Within PET-OMAD-S (machine-learned potential), delafossite LuAgO2 is found to have a volume of 15.3 Å^3/atom. Sc2TaC2 (C2/c, #15) (-2% biaxial strain parallel to (001)) was studied in r²SCAN, where its volume equals 14.1 Å^3/atom. Ge4SiC (P3m1, #156) (-3% biaxial strain parallel to (0001)) was studied in PET-MAD-S 1.6 (machine-learned potential), where its volume equals 17.5 Å^3/atom. Within GGA-PBEsol, In4Bi3Sb (I4mm, #107) is found to have a volume of 28.8 Å^3/atom.